Calculated properties

With PBEsol, we obtain for ordered ZrTe0.75Se0.25 (Pm) an average distance from Te to its 6 nearest neighbors of 2.916 angstrom and an average distance from Se to its 6 nearest neighbors of 2.822 angstrom.
With HSE06, we obtain for ordered SrTe0.1S0.1Se0.8 (Cmmm) an average distance from Te to its 6 nearest neighbors of 3.190 angstrom.
Calculations on Mg6STe5 (C2/m) with HSE06 yield an average distance from Te to its 6 nearest neighbors of 2.950 angstrom.
Calculations on ordered PbS0.2Te0.6Se0.2 (Imm2) with HSE06 yield an average distance from Te to its 6 nearest neighbors of 3.221 angstrom.